DFT results

HSE06 run on near-interfacial O_i defect in an a-HfO2/a-In2O3 stack, 0.3 Å deep in the a-HfO2 layer measured from interface 2, with bonds to 1 Hf and 2 O when charged +2, and to 3 Hf when charged -2 (remark: one site in one model; includes a wider rearrangement of the stack; its depth differs with its charge; this method missed its lab check; includes rebonding) finished: mass-weighted structural difference between the equilibrium geometries in charge states 0 and -2 = 25.8 amu^½ Å
LDA on r²SCAN+rVV10 geometries run on free-standing (011) slab of nonpolar orthorhombic (Pbcn) Hf0.5Zr0.5O2 with 8 cation layers, indices in the a, b, c = 4.9, 5.7, 5.2 Å setting, Hf/Zr alternating plane by plane, after adsorption of 3 H2O per side per 38 Å² cell (remark: the same calculation in r2SCAN+rVV10 missed its lab check) finished: specific surface energy (mean of both faces, relative to the crystal and free H2O at 0 K) = -0.47 J/m², energy of adsorption on the initially bare film, per H2O (negative when energetically favoured) = -1.785 eV
HSE06 run on La/P co-substituted HfO2 (monoclinic, P21/c) with cation fractions of 3.12% and 3.12%, respectively, zero external stress, random alloy modelled by one Hf30LaPO64 SQS (remark: not checked against measurements) finished: smallest of the three pseudocubic lattice parameters = 5.152 Å, intermediate pseudocubic lattice constant = 5.173 Å, longest cell edge in the pseudocubic setting = 5.371 Å
r²SCAN run on Mo (No. 229), (100) cleavage with Te replacing Mo atoms at the fracture plane, Te areal density 2.52 nm⁻², i.e. 1 per 4 in-plane primitive cells, uncharged cell, interlayer spacing 1.58 Å at the cut (remark: this method missed its lab check; r2SCAN probably overstates the clean faces' magnetism) finished: relaxed ΔW_sep per Te atom (bulk-to-surface E_seg, negative if embrittling) = -3.62 eV, relative change in relaxed work of separation with respect to the pure crystal = -21.5 %